Computed values

At the r2SCAN level, GB diffusion of B in bcc W (along the Σ5(310)[001] STGB) (remark: this method missed its lab check) shows an energy of substitutional B relative to the lowest-energy B configuration there of 2.81 eV and a ΔE(B_i) relative to the most stable B state there of 0.00 eV.